Calculations on the [Cr(C₆H₅N₃)(H₂O)₅]³⁺ complex in water (octahedral, quartet, ligand bound by 1 ring N, protonated at ring N; ligand, in any protonation state: benzotriazole) with B3LYP-D4/C-PCM with no outer waters yield a largest harmonic wavenumber of 3786 cm^-1. Calculations on the gas-phase oxidative addition WCp2 + H2 → WH2Cp2 with transition-state theory with Eckart tunneling on PBE0-D3(BJ)//ωB97X-D3(BJ) (remark: the same calculation in ωB97M-V missed its lab check on rates; spin-contaminated; needs a change of spin, so may be far slower; may be far slower at low pressure; strong spin-orbit coupling is left out) yield a log10 of the high-pressure-limit rate constant (cm³ molecule⁻¹ s⁻¹) for the singlet pathway at 100 °C of -17.1, a log10 of the high-pressure-limit rate constant (cm³ molecule⁻¹ s⁻¹) for the singlet pathway at 200 °C of -15.9, a log10 of the high-pressure-limit rate constant (cm³ molecule⁻¹ s⁻¹) for the singlet pathway at 300 °C of -15.0 and a log10 of the high-pressure-limit rate constant (cm³ molecule⁻¹ s⁻¹) for the singlet pathway at 400 °C of -14.4. Calculations on the aqueous [CrCl(OH)(H₂O)₄]⁺ ion (octahedral quartet, three unpaired electrons) with B3LYP-D4/C-PCM with no outer waters yield a d(Cr–Cl) of 2.308 Å, a Cr–OH bond length of 1.864 Å, a r_min(Cr–O_water) of 2.043 Å and a length of the longest chromium–water bond of 2.096 Å. Calculations on the gas-phase reaction [Be(OMe)2]2 → 2 Be(OMe)2 with ωB97M-V//PBE0-D3(BJ) (remark: not checked against measurements) yield an enthalpy of dissociation at 298 K of 232.4 kJ/mol, a free energy change ΔG for the reaction at 298 K, 1 bar of 160 kJ/mol, a free energy change ΔG for the reaction at 500 K, 1 bar of 112 kJ/mol and a free energy change ΔG for the reaction at 700 K, 1 bar of 66 kJ/mol. Calculations on 1/3[011̄1̄](011̄2) slip in gallia (R3̄c, No. 167) (interlayer distance across the slip plane: 1.43 Å) with r2SCAN (remark: not checked against measurements) yield an unstable stacking fault energy γ_usf with relaxation only normal to the slip plane of 3548 mJ/m², a position of the unstable stacking fault as a fraction of the slip vector (normal relaxation only) of 0.53 and an ideal shear strength (atoms relaxed only normal to the slip plane) of 37.60 GPa. Calculations on a Si atom (bonded to 4 N at 1.67 to 1.86 Å; 1.7 Å from the defect's centre; 1.5 Å into the amorphous Si3N4 from the interface) at an N dangling bond (backed by two Si) (charge 0; spin moment 1 μB; 0.8 Å into the amorphous Si3N4 from the interface) in a stack of Si₃N₄-covered Si(111) with HSE06 ΔSCF (remark: atoms' shifts narrowly missed their lab check; one small model of the interface; the mean of any spin-split line; not converged with the cell's size; includes a move of the unpaired electrons, which photoemission may not show; the frozen core made Si's shifts 12% too large in test molecules) yield a Si 2p BE shift vs. the same atom without the defect of -0.77 eV. Calculations on the reaction of adsorbed SiCH₃ with adsorbed H to form adsorbed CH₄ and adsorbed Si on copper (111) with harmonic transition-state theory on rev-vdW-DF2 (remark: this method missed its lab check on barriers; only an estimate, as no saddle converged) yield a log10 k_fwd (s⁻¹ per site, unit coverages) at 200 °C of -8.4, a log10 k_fwd (s⁻¹ per site, unit coverages) at 300 °C of -4.7, a log10 k_fwd (s⁻¹ per site, unit coverages) at 400 °C of -2.1 and a log10 of the backward rate constant in site⁻¹ s⁻¹ at 300 °C and unit coverages of -2.9. Calculations on gaseous ZrCp2 (name: bis(cyclopentadienyl)zirconium) with ωB97X-D3(BJ) yield a net atomic charge of zirconium in the Hirshfeld scheme of 0.27 e, a Hirshfeld charge per Cp ligand of -0.14 e, a Hirshfeld atomic spin population of zirconium of 1.51 and a Hirshfeld spin population on each cyclopentadienyl ligand of 0.25.